First-principles data

- amorphous InGaZnO4 quenched at 270 K/ps, H atom (neighbours Zn at 1.69 Å (which has 3 O), In at 1.92 Å (5 O); nearest O at 2.84 and 2.90 Å) at an O vacancy holding one H (charge +1; as H on metal; the missing O was bonded to 1 In, 1 Ga and 2 Zn; nearest metals Zn at 1.6 Å, In at 2.2 Å, Zn at 2.6 Å, Ga at 3.1 Å and In at 3.4 Å): HSE06 on r2SCAN geometries (remark: such values missed their lab check, which had only other elements; a learned potential made the glass; includes a lasting rearrangement of the glass) NQCC C_Q for ²H 0.060 MHz, EFG tensor asymmetry 0.24